Compound	Space group	Method	Theoretical band gap [eV]
SnGeSe₂	Pmc2₁, no. 26	HSE06@PBE	0.99